Computed values

| Formula | Case | Method | Remark | Segregation energy E_seg relative to the centre of the film (negative if favourable) [eV per La] |
|---|---|---|---|---|
| substrate-free Hf0.5Zr0.5O2 film 6 cation layers thick, cut parallel to the (-111) plane of the monoclinic P21/c crystal | Hf and Zr in alternate planes, bare, doped with 2 La for Hf and 1 O vacancy per 44 Å² cell, dopants in the second cation layer | one-shot HSE06 on r2SCAN+rVV10 orbitals and geometries | the same calculation in r2SCAN+rVV10 missed its lab check; includes a move of the O vacancy to the surface | -0.365 |
| isolated slab with 6 metal-atom layers built from bulk P42/nmc HfO2 in the (101) orientation | indexed on a 3.6 × 3.6 × 5.2 Å cell, bare, doped with 2 La for Hf and 1 O vacancy per 45 Å² cell, dopants in the second cation layer | one-shot HSE06 on r2SCAN+rVV10 orbitals and geometries | the same calculation in r2SCAN+rVV10 missed its lab check; the doped film is only metastable; includes the doped film's leaving its phase with the dopants in the middle | 0.274 |